Computed values

formula & system & method & remark & result \\
\hline
acid hydrolysis of the Sc–O bond in the Sc$_{2}$O$_{3}$ cluster model Sc(OH)F(H$_{2}$O)-OSc(OH)$_{2}$(H$_{2}$O) by aqueous H$_{3}$O⁺ & 3 more waters included explicitly, 1 mol dm⁻³ etchant, proceeds by hydrolysis & r2SCAN-D4/SMD//B3LYP-D4 & this method missed its lab check; includes the metal's uptake of water; the metal may hold too few waters; forms with a further bridge, which can be much lower, were left out & Gibbs energy of the reactant complex relative to the separated reactants (25 °C) -121.0 kJ/mol; Gibbs energy of the transition state relative to the separated reactants (Sc-O breaks, 25 °C) -80.9 kJ/mol; Gibbs energy of the product complex relative to the separated reactants (25 °C) -91.0 kJ/mol \\
rupture of the silicon–oxygen bond of the low-k organosilicate model compound Si(CH$_{3}$)(OH)$_{2}$-OSiH$_{3}$ by the F⁻ anion in an aqueous medium & 2 additional explicit H₂O, etchant at 1 mol L⁻¹, associative reaction path & PBE0-D3(BJ)/SMD//B3LYP-D4 & this method missed its lab check & Gibbs energy of the reactant complex relative to the separated reactants (25 °C) 1.6 kJ/mol; Gibbs energy of the first transition state relative to the separated reactants (Si-F forms, 25 °C) 47.2 kJ/mol; Gibbs energy of the intermediate relative to the separated reactants (adduct, 25 °C) 32.3 kJ/mol; Gibbs energy of the second transition state relative to the separated reactants (Si-O breaks, 25 °C) 52.1 kJ/mol; Gibbs energy of the product complex relative to the separated reactants (25 °C) 11.9 kJ/mol \\